We ran DFT (PBEsol) on Rb3TlCl4 (I4/mmm) (+1.5% biaxial strain in the (100) plane) and found that its strain energy Es is 2.059 meV atom⁻¹ and its mean biaxial stress (tension positive) is 0.617 GPa.
We ran DFT-LDA on Ga4 Hf1 Sc3 Ta4 (I4mm, #107) and found that its mean density of states in a window of roughly ±0.4 eV centred on EF is 0.779 states/eV per atom.
We ran DFT (PBEsol) on scheelite-type hafnium germanate (-1.2% biaxial strain in the (001) plane) and found that its strain energy Es is 4.578 meV atom⁻¹ and its mean biaxial stress (tension positive) is -6.015 GPa.
We ran DFT (PBEsol) on Al4 As2 P1 Sb1 (R3m, #160) (remark: doubtful) and found that its ε∞ (isotropic average) is 10.01, its lattice thermal conductivity (κxx + κyy + κzz)/3 at 300 K is 25.07 W/(m K), its in-plane (⊥ c) lattice thermal conductivity at 300 K is 29.99 W/(m K), its lattice thermal conductivity in the c direction at 300 K is 15.22 W/(m K), its mean κ_lat of the monoisotopic crystal at T = 300 K is 25.26 W/(m K) and its zero-frequency electronic refractive index (directional average) is 3.163.
We ran MN15 on Ca1 Mg2 N1 Sb1 (P4/mmm, #123) and found that its theoretical band-gap energy is 2.28 eV.
When Hf1 O8 Si2 Sn1 (C2/m, #12) is calculated with DFT (PBEsol), the average electron effective mass is 0.40 m_0.
We ran SevenNet-0 (machine-learned potential) on Al2Ga2PAsSb2 (Amm2) and found that its isotropic aggregate VP is 4.317 km s⁻¹, its transverse wave speed cT in a polycrystalline solid is 2.156 km s⁻¹ and its Debye characteristic temperature from elastic data is 243.8 K.
We ran MS-PBEl on Ti4ZrS5Se5 (P3m1) and found that its mean density of states in a window of roughly ±0.4 eV centred on EF is 0.253 states/eV per atom.
We ran DFT (PBEsol) on ordered CdSe0.25Te0.75 (Cmmm, #65) and found that its mean density of states in a window of roughly ±0.2 eV centred on EF is 0.465 states/eV per atom.
When Al1 K1 S4 Zn2 (I-42m, #121) is calculated with r2SCAN meta-GGA, the average volume per atom is 22.1 Å³/atom.
When Al1 As4 B1 Ga2 (R3m, #160) is calculated with r²SCAN+SOC, the average volume per atom is 20.5 Å³/atom.
When As3 Ga1 In4 Sb2 (R3m, #160) (+0.5% biaxial strain in the (11-20) plane) is calculated with PET-OMAD-S (machine-learned potential), the average volume per atom is 29.8 Å³/atom.
We ran PET-MAD-S 1.6 (machine-learned potential) on Zr3N2 (R-3m) (+1.2% uniaxial strain along [1-100]) (remark: without LO-TO splitting) and found that its maximum zone-center phonon frequency (no LO-TO splitting) is 457 cm-1.
When Sn1 Sr1 Te4 Tl2 (I-42m, #121) is calculated with r2SCAN meta-GGA (remark: without LO-TO splitting), the maximum zone-center phonon frequency (no LO-TO splitting) is 175 cm-1.
When N2 O1 Zr2 (I4/mmm, #139) (-0.8% biaxial strain in the (001) plane) is calculated with HSE06 hybrid DFT, the theoretical min. direct gap is 3.128 eV.
We ran DFT (PBEsol) on Ga1 Ge1 Sr1 Zn2 (I4mm, #107) (remark: without LO-TO splitting) and found that its maximum zone-center phonon frequency (no LO-TO splitting) is 223 cm-1.